r2SCAN gives trigonal MnFe5Ge3 (P-31m, #162) a theoretical density of 8.10 g/cc, a decomposition energy (negative if stable) of 106 meV atom⁻¹, an atomization energy per atom of 4.23 eV per atom and a total density of states (TDOS) at EF of 0.60 per eV per atom.

r2SCAN predicts that a (001)-oriented surface of orthorhombic Zn10Pd3O16 (Pmmm, #47) has a surface energy γ of 0.94 J/m^2.

r2SCAN predicts that orthorhombic YbAgGa2 (Pnma, #62) has a net spin moment of 0.00 Bohr magnetons per atom.

r2SCAN gives a (001)-oriented surface of orthorhombic TiPt2Cd (Pmmn, #59) a ΔE_ads of undissociated H2 at the r²SCAN level of -0.24 eV.

r²SCAN+rVV10 predicts that a (0001)-oriented surface of trigonal La4Ir9B2 (P-3m1, #164) has a surface energy γ of 2.13 J/m^2.

r2SCAN gives hexagonal CsHf24Sb20Te8 (P-6m2, #187) a theoretical density of 8.38 g/cc, a decomposition energy (negative if stable) of 26 meV atom⁻¹, an atomization energy per atom of 4.90 eV per atom and a total density of states (TDOS) at EF of 0.39 per eV per atom.

r2SCAN gives monoclinic yttrium(III) phosphate (YPO4) (P21/c, #14) a rigidity modulus of 66 GPa and a Young's modulus (Y) of 171 GPa.

r2SCAN gives hexagonal Ti2CoAl3 (P63/mmc, #194) a mean formation energy of a set of vacancies of 2.30 eV.